First-principles data

Calculations on gaseous [(AlF3)2]⁺ (doublet, cation of: aluminium trifluoride dimer) with ωB97X-D3(BJ) yield a R_Al–Al of 2.618 Å and an Al-F distance (min.) of 1.603 Å.